Computed values

[HSE06 + Boltzmann transport with a constant mean free path] α-Ti, geometry optimized at the r²SCAN level (remark: not checked against measurements; the lattice has imaginary phonons at 295 K in one or more functionals): Δρ_⊥/ρ_0 (orbital, averaged over three axes, Bλ = 100 T·nm) = 0.23 %, Δρ_⊥/ρ_0 (orbital, averaged over three axes, Bλ = 1000 T·nm) = 16 %, orbital LMR at B × MFP = 100 T nm (mean of three axes) = 0.030 %, orbital LMR at B × MFP = 1000 T nm (mean of three axes) = 1.0 %
[LAK ΔSCF on r²SCAN geometries] amorphous InGaZnO_x (In/Ga/Zn molar ratio 4/1/1), O atom (neighbours Zn at 1.99 Å (which has 3 O), In at 2.15 Å (6 O), In at 2.17 Å (6 O); 2.88 Å from the defect) at interstitial H (charge -1; as H on metal; nearest metals Zn at 1.6 Å, In at 1.8 Å, In at 3.0 Å, Ga at 3.2 Å and In at 3.2 Å) (remark: not checked against measurements; a learned potential made the glass; usually not the lowest form at this charge; without the cell's charged background, about 0.2 eV higher per unit of positive charge): oxygen 1s core-level binding energy minus its mean value in the film without defects = -0.59 eV
[PW6B95-D3(BJ)//ωB97X-D3(BJ)] the product complex of the gas-phase protolysis Ir(acac)(CO)2 + H2O2 → Ir(OOH)(CO)2 + Hacac, singlet; Hacac: acetylacetone (enol), acac: acetylacetonate (remark: not checked against measurements): H(298 K) − ΣH(free reactants, 298 K) = 34.5 kJ/mol
[r²SCAN-D4//ωB97X-D3(BJ)] gas-phase dissociative electron attachment e⁻ + SiMe2(NHMe) → SiMe(NHMe) + CH3⁻ (remark: not checked against measurements): thermodynamic energy threshold E_thr at 0 K = 2.22 eV
[DD-RSH-CAM] cristobalite-like GeSe2 (space group I-42d), O on Se's site: nearest-neighbour O–Ge distance, charge state 0 = 1.77 Å, displacement of O from the lattice site in charge state 0 = 0.80 Å, nearest-neighbour O–Ge distance, charge state -2 = 1.76 Å, displacement of O from the lattice site in charge state -2 = 0.76 Å
[ωB97M-V/SMD//B3LYP-D4] first TS on the Si–C cleavage pathway for F⁻ attack on the SiCN model cluster Si(NH2)3-CH2SiH3 in aqueous solution, 3 further explicit waters, etchant at 1 mol/L, associative path; at this point: Si-F forms: Si-C WBO (bond to leaving group) = 0.73, net atomic charge of the silicon centre from intrinsic atomic orbitals = 1.66 e, IAO charge on the leaving C = -1.11 e, forming-bond Si–F Wiberg index = 0.18
[HSE06 on r²SCAN geometries] amorphous In2O3, In atom (bonded to 6 O at 2.16 to 2.36 Å), non-defective cell, melt-quench realization 4 (remark: such values missed their lab check, which had only other elements; a learned potential made the glass): ¹¹⁵In C_Q = 202 MHz
[HSE] HfZrO4 (space group Pc), La on Hf's site, polar orthorhombic phase, Hf and Zr in alternate (001) planes, charge +1, spin 1, about C1 symmetry, nucleus: O with 1 Hf at 2.01 Å, 1 Zr at 2.15 Å, 1 O at 2.31 Å and 1 La at 2.49 Å, 2.31 Å from the atom with the most spin (remark: a lower, rearranged state exists; the defect's images may have set the spin's place): local p-channel spin population (PAW-sphere projection) = 0.295 electrons
[HSE06 on r²SCAN geometries] amorphous InGaZnO_x (In/Ga/Zn molar ratio 3/1/2), In atom (bonded to 4 O; 3.97 Å from the defect) at interstitial H (charge -1; as H on metal; nearest metals Zn at 1.8 Å, In at 1.8 Å, Ga at 2.3 Å, Zn at 2.6 Å and In at 3.5 Å) (remark: such values missed their lab check, which had only other elements; a learned potential made the glass; usually not the lowest form at this charge): ¹¹⁵In C_Q = -383 MHz
[r²SCAN] low-density amorphous structure of InGaZnO4 at 4.75 grams per cubic centimetre, O atom (bonded to 2 In and 1 Zn; 3.14 Å from the defect) at an O vacancy holding one H (charge +1; as H on metal; the missing O was bonded to 2 Ga and 1 Zn; nearest metals Zn at 2.0 Å, Ga at 2.5 Å, Ga at 3.3 Å, In at 3.6 Å and In at 3.7 Å) (remark: not checked against measurements; a learned potential made the glass; includes a lasting rearrangement of the glass; without the cell's charged background, about 0.2 eV higher per unit of positive charge; with the core hole its sign may differ): O 1s binding energy shift without final-state effects, relative to the O average in the defect-free film = -0.40 eV, defect-induced initial-state shift in the O 1s binding energy of the same atom = 0.02 eV
[rev-vdW-DF2] pyrite-type SiP2 (space group Pa-3, No. 205): ω_max (no LO–TO splitting) = 466 1/cm, zero-point energy = 0.056 eV atom⁻¹, vibrational contribution to the molar entropy at 298 K, per mole of formula units = 59.4 J/(mol K)
[PBEsol ΔSCF on r²SCAN+rVV10 geometries] amorphous SiO2 with 4.1 OH groups/nm², N atom (in a molecule with no bond to the surface; bonded to 2 C and Si; accepting an H bond from O; one of 2 alike) of intact adsorbed SiH(NMe2)3, at a coverage of 0.69/nm² (remark: not checked against measurements; one small patch, and a learned potential made the glass; the surface is metastable, as it has a lower form): N 1s XPS chemical shift vs. gas-phase SiH[N(CH3)2]3 (N bonded to 2 C and Si) = 0.58 eV
[PBE0-D3(BJ)/SMD//B3LYP-D4] attack of HF2⁻ in water that cleaves the Si–N bond at the SiH-NH corner of a Si4(NH)6 cage (a model of silicon nitride with the other corners H-capped), 3 added explicit waters, c(etchant) = 1 mol/L, along the associative path (remark: this method missed its lab check; the change with temperature is unreliable; ωB97M-V's Si-N barriers are far below those from measured etch rates): per-bond log10 TST rate (rate in s⁻¹) for 1 M etchant at T = 80 °C = 6.0
[ωB97X-D3(BJ)] gaseous YCl3⁺, doublet, cation of: yttrium trichloride: zero-point vibrational energy (ZPVE) = 0.088 eV
[B2GP-PLYP-D3(BJ)//ωB97X-D3(BJ)] gas-phase dissociative electron attachment e⁻ + ZrCp2Cl2 → ZrCpCl2 + Cp⁻ (remark: not checked against measurements): thermodynamic energy threshold E_thr at 0 K = 2.15 eV
[harmonic transition-state theory on r²SCAN+rVV10//rev-vdW-DF2] *CH3CNHCH3 → *CH3CNHCH2 + *H on the Ni/Si-terminated NiSi(111) facet (remark: the same calculation in rev-vdW-DF2 missed its lab check on barriers): log10 of the forward rate constant in s⁻¹ at 200 °C = -3.1, log10 of the forward rate constant in s⁻¹ at 300 °C = -0.3, log10 of the forward rate constant in s⁻¹ at 400 °C = 1.7, log₁₀(k_−1/s⁻¹), reverse step, per site with θ = 1 for each reacting adsorbate, T = 300 °C = -1.9
[B2GP-PLYP-D3(BJ)//ωB97X-D3(BJ)] gaseous Nb(SiH3)Cl4, name: tetrachloro(silyl)niobium (remark: not checked against measurements): vertical ionization potential = 9.33 eV, first adiabatic ionization energy (cation relaxes to a rearranged structure) = 7.60 eV, electron affinity (vertical) = 2.22 eV, adiabatic electron affinity (AEA) = 2.69 eV, vertical detachment energy (VDE) of the anion = 3.08 eV
[LAK on r²SCAN geometries] amorphous InGaZnO_x (In/Ga/Zn molar ratio 5/1/6), O atom (bonded to 1 In and 3 Zn at 1.99 to 2.14 Å), non-defective cell, melt-quench realization 4 (remark: such values missed their lab check; a learned potential made the glass): ¹⁷O quadrupolar coupling constant C_Q = 3.31 MHz
[r²SCAN with HSE06 band edges] tetragonal ZrO2, rhenium replacing zirconium: highest stable charge q = 3 e, lowest stable charge state = -1 e
[r²SCAN ΔSCF] amorphous InGaZnO_x (In/Ga/Zn molar ratio 1/1/2), O atom (neighbours Ga at 1.84 Å (which has 4 O), Zn at 1.91 Å (4 O), In at 2.12 Å (5 O)), non-defective cell, melt-quench realization 3 (remark: not checked against measurements; a learned potential made the glass): oxygen 1s core-level binding energy minus its mean value in the film without defects = -0.65 eV
[PBEsol ΔSCF on r²SCAN geometries] α-Al2O3 (space group R-3c), As on Al's site, charge 0, atom: O with 3 Al at 1.85 to 1.98 Å and 1 As at 2.14 Å, 2.1 Å from the defect (remark: such values missed their lab check): O 1s binding energy shift with respect to the pristine bulk = -0.32 eV
[HSE06//r²SCAN+rVV10] single Ru adatom on monolayer MoS2 under 1.5% of biaxial tension (remark: the same calculation in r2SCAN+rVV10 missed its lab check on barriers): lowest hopping diffusion barrier = 0.810 eV
[transition-state theory on ωB97M-V//r²SCAN+rVV10] a-Si3N4 with an areal density of 4.3 per nm² for NH2 and 4.3 per nm² for NH, reaction N-H* + Mo(NtBu)2(NMe2)2 → N-Mo(NtBu)2(NMe2)* + HNMe2 (Mo(NtBu)2(NMe2)2 = bis(tert-butylimido)bis(dimethylamido)molybdenum), 2.33 nm² periodic slab, gas held at 10 Pa (remark: r2SCAN+rVV10 missed its lab check on sticking probabilities; its edge-sharing tetrahedra may be unusually reactive; one patch of a glass that a learned potential made; the slab has a lower form): log10(net TOF / s⁻¹) at 150 °C, without competing reactions = -0.4, log10(net TOF / s⁻¹) at 250 °C, without competing reactions = -1.3, log10(net TOF / s⁻¹) at 350 °C, without competing reactions = -1.9, log10(net TOF / s⁻¹) at 450 °C, without competing reactions = -2.3
[LAK on r²SCAN geometries] rhombohedral InGaZnO4 (R3m) with Si substituting for 25% of the In (3.1×10²¹ dopants per cm³), crystal with separate Ga and Zn layers, neutral dopants in a periodic supercell, undoped r2SCAN lattice parameters, without SOC (remark: the same calculation in HSE06 missed its lab check): E_F − E_VBM = 3.579 eV, optical band gap widening = 1.606 eV, m*_e,opt = 0.705 m₀, bare free-carrier plasmon energy = 2.45 eV
[rev-vdW-DF2] surface reaction Al(N(CH3)2)3Cl(ads) → Al(N(CH3)2)3(ads) + Cl(ads) on θ-CuAl2(001) with Al termination: transition-state Al–Cl bond length for the bond being broken = 2.38 Å, imaginary frequency of the transition state (magnitude, rigid slab) = 54 1/cm, transition-state net Bader charge of the adsorbate = -1.14 e, E_ZPE(TS) − E_ZPE(IS) = -0.07 eV
[r²SCAN] orthorhombic TiSi2 (space group Fddd, No. 70), interstitial titanium, Ti-Si split interstitial on the Si site, lowest-energy configuration found, axes set so that a < b < c: relaxation volume V_rel calculated with a supercell of 96 lattice sites = 22.8 Å³, Bader charge on the interstitial Ti atom = 0.90 e
[B2GP-PLYP-D3(BJ)//ωB97X-D3(BJ)] gas-phase dissociation PhEt → Ph + C2H5, parent molecule: ethylbenzene (remark: not checked against measurements): bond dissociation energy D_0 = 4.30 eV
[r²SCAN+rVV10//rev-vdW-DF2] reaction 2 NiCp2(g) + SiHCl3(g) + 3 H2(g) → Ni2Si(s) + 4 CpH(g) + 3 HCl(g) (remark: this method missed its lab check, putting depositions too far uphill): electronic energy of reaction = -0.33 eV, reaction free energy at 200 °C with each gas at 1 bar = -0.97 eV, reaction free energy at 300 °C with each gas at 1 bar = -1.16 eV, reaction free energy at 400 °C with each gas at 1 bar = -1.34 eV
[r²SCAN+rVV10//rev-vdW-DF2] WAl5 (space group P6322): ΔE_f = -0.17 eV atom⁻¹
[transition-state theory on optB88-vdW//r²SCAN+rVV10 (no better than guessing on published processes)] bare ruthenium(0001) versus amorphous SiO2, OH coverage 4.1 nm⁻², initial uptake of bis(cyclopentadienyl)ruthenium after the inhibitor bis(dimethylamino)dimethylsilane (100 Pa; a full layer wherever it stays), at 10 Pa precursor (remark: r2SCAN+rVV10 missed its lab check on sticking probabilities; first steps on ideal surfaces, not a film's selectivity; one patch of a glass that a learned potential made; the slab has a lower form; this approach missed its lab check on selectivity; uptake on Ru(0001) may be too high; uptake on SiO2 may be too high): log10 of the relative uptake rate on Ru(0001) versus SiO2 at 150 °C = 11.4, log10 of the relative uptake rate on Ru(0001) versus SiO2 at 250 °C = 8.5, log10 of the relative uptake rate on Ru(0001) versus SiO2 at 350 °C = 6.9
[LC-ωPBE] near-interface N dangling bond with mixed back bonds (two Ga, one Al) for Si3N4 on polar-oriented Al0.25Ga0.75N, 1.0 Å into the Al0.25Ga0.75N from interface 2, the N face, (000-1), of Al0.25Ga0.75N against Si3N4, total charge 0, reaction: N• + H2 → N-H + H (remark: one path at one site in one model; the dangling bond's spin starts on another atom; the bonds that change differ from those named; the released atom ends up bonded, not free; an end point may not be fully relaxed; more than one step, with one saddle converged; the path dips below its start; not checked against measurements): ΔE‡ (forward) = 0.17 eV
[HSE] Ga-La co-doped wurtzite AlN with 8.33% Ga and 8.33% La on the cation sites, zero external stress, random alloy modelled by one Al40Ga4La4N48 SQS (remark: not checked against measurements): a-axis lattice constant = 3.182 Å, c-axis lattice parameter = 5.096 Å